First-principles data

* Ti3Au2B4 in P-3m1, (0001) surface: DFT (r2SCAN) (remark: on (0001), O next to Au, H to Ti) energy of H2O's fragments side by side in r2SCAN 0.75 eV
* BGa4Ni12 in No. 229, (111) surface: DFT (r2SCAN) (remark: on the B side of (111), O next to B, H to Ni) energy of H2O's fragments side by side in r2SCAN -2.63 eV
* CoNi3Si8 in No. 221, (111) surface: DFT (r2SCAN) (remark: on (111), next to Si) energy of H2O's fragments side by side in r2SCAN -0.77 eV
* Ga2Ni5Zn6 in No. 217, (110) surface: DFT (r2SCAN) (remark: on (110), O next to Zn, H to Ni and Zn) energy of H2O's fragments side by side in r2SCAN -0.85 eV